DFT results

compound	symmetry	case	method	remark	result
O-site N dopant in amorphous InGaZnO (In/Ga/Zn = 1/1/4)	-	O site with d(O–Ga) = 1.82 Å and d(O–Zn) = 1.90, 1.94 Å in the defect-free cell	HSE06 (relaxed in HSE06)	a learned potential made the glass; not checked against measurements, and a related check on crystals missed; one site in one model	transition level below conduction band (+1/0) 0.91 eV; transition level below conduction band (0/-1) 0.55 eV; transition level above valence band (+1/-1) 1.71 eV; transition level above valence band (+1/0) 1.53 eV; transition level above valence band (0/-1) 1.88 eV
an isolated pair of neutral C and Sb atoms	-	lowest electronic state found, head-on collision, by centre-of-mass energy	scalar-relativistic Hartree-Fock	not checked against measurements	distance of closest approach (at 1000 eV) 0.4306 Å; distance of closest approach (at 3000 eV) 0.2733 Å
gaseous HfH(NMe2)⁻	-	anion of: (dimethylamido)hydridohafnium	ωB97M-V//ωB97X-D3(BJ)	-	ground-state spin multiplicity 2
Ge	-	Ru_Ge defect, charge state 0, 1×10²⁰ defects per cm³	PBEsol (partly with r²SCAN force constants) + T-matrix and Boltzmann transport	the same calculation in r2SCAN missed its lab check; from a small supercell, whose images affect the defect strongly; the host's gap nearly or wholly closes in this functional; sensitive to a small gap between the defect's levels	mean phonon-defect scattering rate from the mass change alone (0.5 THz) 0.0022 ns⁻¹; mean phonon-defect scattering rate from the mass change alone (1 THz) 0.045 ns⁻¹; mean phonon-defect scattering rate from the mass change alone (1.5 THz) 0.51 ns⁻¹; mean phonon-defect scattering rate from the mass change alone (2 THz) 4.2 ns⁻¹; mean phonon-defect scattering rate from the mass change alone (3 THz) 3.6 ns⁻¹; mean phonon-defect scattering rate from the mass change alone (4 THz) 1.2 ns⁻¹
Au4 cluster on Ti(0001)	-	most stable structure located, not reacted with the substrate	PBEsol	the same calculation in r2SCAN+rVV10 missed its lab check; the program warned about an electronic state; the slab's magnetism may be an artefact	binding energy per atom against isolated adatoms (positive if bound) -0.02 eV; energy to detach one atom as an isolated adatom -0.03 eV; energy per atom relative to the bulk metal -0.94 eV; binding energy per atom against free atoms (positive if bound) 4.68 eV; energy to split into adsorbed clusters of 2 and 2 atoms 0.03 eV
β-Ga₂O₃	C2/m	C_O-Ge_Ga associate, q = -1, sites: O (4 Ga at 1.87–2.07 Å) and Ga (4 O at 1.84–1.87 Å)	r²SCAN	such values missed their lab check, which had only other elements	initial-state Ga 2p binding-energy shift from the perfect crystal (one atom 2.5 Å from the defect's centre) -0.83 eV; initial-state Ga 2p binding-energy shift from the perfect crystal (mean over 2 atoms 2.6 Å from the defect's centre) -0.91 eV; initial-state Ga 2p binding-energy shift from the perfect crystal (one atom 3.2 Å from the defect's centre) -0.15 eV
fcc Rh(100) with one adsorbed Rh atom per cell	-	116 Å² surface supercell	LAK + Boltzmann transport	the same calculation in r2SCAN missed its lab check	diffuseness 1 - p of electron scattering (share of drift momentum lost, 0 if specular) 0.600; added resistivity times thickness per surface of a thick film 3.96 μΩ cm nm; diffuse-scattering cross-section per defect 18.5 Å²; rise in resistivity times thickness over the clean surface's, scaled to one defect per nm² 1.22 μΩ cm nm
reaction Ru(Me-amd)* + H* → Ru* + HMe-amd* on Ru(10-15)	-	HMe-amd: N,N'-dimethylacetamidine, Me-amd: N,N'-dimethylacetamidinate	harmonic transition-state theory on RPBE//rev-vdW-DF2	the saddle is only one stage's, and another may be higher; DFT didn't follow the whole path	log10 of the forward rate constant in s⁻¹ (200 °C, per site at unit coverages) -10.3; log10 of the forward rate constant in s⁻¹ (300 °C, per site at unit coverages) -6.5; log10 of the forward rate constant in s⁻¹ (400 °C, per site at unit coverages) -3.8; log10 of the backward rate constant in s⁻¹ (300 °C, per site at unit coverages) -0.2
amorphous In-Zn oxide (In:Zn = 1:1)	-	In atom (neighbours O at 2.08, 2.09, 2.11, 2.13 and 2.16 Å; nearest metal Zn at 3.12 Å; 2.65 Å from the defect) at interstitial H (charge +1; as a hydroxyl; nearest metals Zn at 2.4 Å, In at 2.5 Å, Zn at 2.6 Å, In at 2.7 Å and Zn at 2.7 Å)	LAK ΔSCF on r²SCAN geometries	not checked against measurements; a learned potential made the glass; includes a lasting rearrangement of the glass; without the cell's charged background, about 0.2 eV higher per unit of positive charge	core-level In 3d binding-energy shift (relative to its element's mean in the defect-free film) 0.16 eV
V_O + F near the interface of a-Al₂O₃ on a-InGaZnO₄	-	2.0 Å into the a-Al₂O₃ from interface 1	HISS	one site in one model; a lower structure may be missing; not checked against measurements	binding energy (positive if bound) relative to a free F atom (Fermi level at the VBM of amorphous InGaZnO4) 2.88 eV; binding energy (positive if bound) relative to a free F atom (Fermi level at mid-gap of amorphous InGaZnO4) 4.65 eV; binding energy (positive if bound) relative to a free F atom (Fermi level at the CBM of amorphous InGaZnO4) 6.43 eV
the reaction SiClF3* → SiF3* + Cl* on Si-terminated CoSi2(111)	-	-	harmonic transition-state theory on RPBE//rev-vdW-DF2	-	log10 of the backward rate constant in s⁻¹ (300 °C, per site at unit coverages) -1.7; log10 of the reaction probability per collision from the gas (300 °C) -16.2
low-density amorphous structure of InGaZnO₄ at 5.24 grams per cubic centimetre	-	Ga atom (bonded to 5 O; 3.06 Å from the defect) at interstitial H (charge +1; as a hydroxyl; nearest metals In at 2.6 Å, In at 2.6 Å, In at 2.9 Å, Ga at 3.1 Å and In at 3.1 Å)	r²SCAN	such values missed their lab check; a learned potential made the glass	quadrupole coupling C_Q of ⁷¹Ga -9.9 MHz; field-gradient asymmetry η 0.35